First-principles data

## ligand-exchange pathway from Ga(CH3)2F + Al(CH3)3 to Ga(CH3)3 + Al(CH3)2F in the gas phase
ωB97X-D3(BJ) results
ΔS_rxn at 298 K and 1 bar: -0.3 J/(mol K)
ΣZPE(products) − ΣZPE(reactants): 1.3 kJ mol⁻¹